Computed values

a-Si$_{0.52}$Y$_{0.33}$Al$_{0.09}$La$_{0.06}$O$_{x}$ was studied in r²SCAN+rVV10 (remark: a learned potential made the glass), where its dens. equals 3.670 g/cm³, its Young's modulus E equals 85.1 GPa, its average cation CN equals 5.07, its mean bond length equals 2.013 Å and its ΔE$_{f}$ equals -3.34 eV per atom. Within r²SCAN+rVV10, a-Si$_{0.64}$Al$_{0.2}$Ti$_{0.16}$O$_{x}$ (remark: a learned potential made the glass) is found to have a dens. of 2.551 g/cm³, a Young's modulus E of 79.6 GPa, an average cation CN of 4.14, a mean bond length of 1.686 Å and a ΔE$_{f}$ of -3.04 eV per atom. non-crystalline In0.76Al0.17W0.07O1.605 was studied in r²SCAN with HSE06's shift (remark: a learned potential made the glass), where its computed Tauc gap equals 2.99 eV and its optical constant n at 633 nm equals 2.035. a-Sn$_{0.68}$Ga$_{0.14}$Al$_{0.09}$In$_{0.09}$O$_{x}$ was studied in r2SCAN (remark: a learned potential made the glass), where its static dielectric constant equals 13.8. Within HSE06, a-Ge–Si–Te–Se (22 at.% Ge, 6 at.% Si, 43.9 at.% Te and 28.1 at.% Se) (remark: a learned potential made the glass) is found to have a computed band gap excluding tail states of 1.64 eV. Within r²SCAN+rVV10, a-AlHfO$_{x}$ (Al:Hf = 76:24) (remark: a learned potential made the glass) is found to have a dens. of 5.030 g/cm³, a Young's modulus E of 157 GPa, an average cation CN of 5.01, a mean bond length of 1.896 Å and a ΔE$_{f}$ of -3.36 eV per atom. Within r2SCAN, amorphous Zn54In31Al15 oxide (remark: a learned potential made the glass) is found to have a static dielectric constant of 12.8. Within r²SCAN with HSE06's shift, amorphous Ta54Hf28Si18 oxide (remark: a learned potential made the glass) is found to have a computed Tauc gap of 4.91 eV and an optical constant n at 633 nm of 1.974. a-InMgO$_{x}$ (In:Mg = 88:12) was studied in r²SCAN with HSE06's shift (remark: a learned potential made the glass), where its optical constant n at 633 nm equals 2.117. Within r²SCAN with HSE06's shift, a-Sn$_{0.53}$Ga$_{0.29}$Zr$_{0.18}$O$_{x}$ (remark: a learned potential made the glass) is found to have an optical constant n at 633 nm of 2.046. a-Hf$_{0.64}$Mg$_{0.19}$Nb$_{0.1}$Al$_{0.07}$O$_{x}$ was studied in r²SCAN with HSE06's shift (remark: a learned potential made the glass), where its computed Tauc gap equals 4.57 eV and its optical constant n at 633 nm equals 2.053. Within r²SCAN+rVV10, a-In$_{0.35}$Mg$_{0.29}$Sn$_{0.23}$Hf$_{0.13}$O$_{x}$ (remark: a learned potential made the glass) is found to have a dens. of 6.429 g/cm³, a Young's modulus E of 126 GPa, an average cation CN of 5.63, a mean bond length of 2.101 Å and a ΔE$_{f}$ of -2.33 eV per atom. amorphous tin-selenium (10 at.% Sn and 90 at.% Se) was studied in r²SCAN with HSE06's shift (remark: a learned potential made the glass; this method failed a lab check: Tauc gap, between like materials), where its computed Tauc gap equals 1.32 eV. Within r²SCAN+rVV10, amorphous Si60Al20B20 oxynitride with 60% N (remark: a learned potential made the glass) is found to have a dens. of 2.725 g/cm³, a Young's modulus E of 165 GPa, an average cation CN of 3.84, a mean bond length of 1.691 Å and a ΔE$_{f}$ of -1.76 eV per atom. Within r²SCAN with HSE06's shift, amorphous Sb32As11Te57 (remark: a learned potential made the glass; this method failed a lab check: Tauc gap, between like materials) is found to have a computed Tauc gap of 0.627 eV. Within r²SCAN+rVV10, amorphous Hf50Zr36Ti9Al5 oxide (remark: a learned potential made the glass) is found to have a dens. of 7.312 g/cm³, a Young's modulus E of 142 GPa, an average cation CN of 6.38, a mean bond length of 2.093 Å and a ΔE$_{f}$ of -3.65 eV per atom.